First-principles data

crystal & symmetry & system & functional & result \\
\hline
orthorhombic AgPt & Pmmn & 2/2 superlattice & GGA-PBEsol & Drude plasma energy (mean over directions) 5.738 eV; resistivity times mean free path, ρλ (mean over directions) 9.116 10⁻¹⁶ Ω m² \\
tetragonal CuPt & P4/mmm & 1/1 superlattice & GGA-PBE & Drude plasma energy (mean over directions) 6.521 eV; Drude plasma energy (in the basal plane) 6.824 eV; Drude plasma energy (along c) 5.870 eV; resistivity times mean free path, ρλ (mean over directions) 7.021 10⁻¹⁶ Ω m²; resistivity times mean free path, ρλ (in the basal plane) 6.241 10⁻¹⁶ Ω m²; resistivity times mean free path, ρλ (along c) 9.358 10⁻¹⁶ Ω m² \\